Simulation summary

| Crystal | Space group | Case | Method | Result |
|---|---|---|---|---|
| Gd2 Pt1 | Pnma | - | r2SCAN | bulk elastic modulus 71 GPa |
| Ge1 Si3 Ti2 | Amm2 | - | r2SCAN | volume 14.7 Å3/atom |
| Ge1 Pb1 Sn1 Y1 (010) surface | Cmcm | - | the study of adsorption in HSE06+D4 (starting from r2SCAN's structures) | HSE06+D4 adsorption energy of oxygen 1.35 eV; N$_2$ adsorption energy (HSE06+D4) -0.05 eV; ΔΔE_ads(O − N$_2$) with the D4-corrected HSE06 hybrid functional 1.40 eV |
| Ag3 Mg4 Tl1 | P4/mmm | - | r2SCAN | magnetization M 0.00 μB/atom |
| Co3Au2HgSn2 | Fmmm | (001) surface | RPBE | O adsorption energy (RPBE) 2.53 eV; energy of adsorption of OOH (GGA-RPBE) 4.42 eV; RPBE-calculated ΔE$_{ads}$(O) − ΔE$_{ads}$(OOH) -1.89 eV |
| AgPdF4 | C2/m | - | r2SCAN | largest site-resolved magnetic moment 0.63 μB; saturation magnetic polarisation J$_s$ 0.00 T; FM stabilisation energy against the most favourable competing order -18 meV per magnetic atom |
| NiMn3O8·4H2O | P-1 | - | r2SCAN+rVV10 | magnetization M 0.00 μB/atom |
| Be1 N2 Si1 | Pmc2$_1$ | - | HSE06 | electron complexity factor (HSE06) 1.1; minimum eigenvalue of the electron effective mass tensor at the HSE06 level 0.43 m_e; HSE06 conduction-band effective mass in the heavy-mass direction 0.46 m_e; minimum same-k energy spacing from the lowest conduction band to the next near the conduction band minimum in HSE06 0.04 eV; assured HSE06 conduction-band complexity factor 1.1; assured electron density-of-states effective mass (HSE06) 0.47 m_e |